## Ru(CH3)Cl(CO)3 adsorbate on the Al/Ru-terminated RuAl(110) facet
rev-vdW-DF2 results
net Bader charge on the adsorbate: -2.35 e
work function change on adsorption (one adsorbate per 1.01 nm²): 0.47 eV
highest harmonic wavenumber of the adsorbate: 3069 cm-1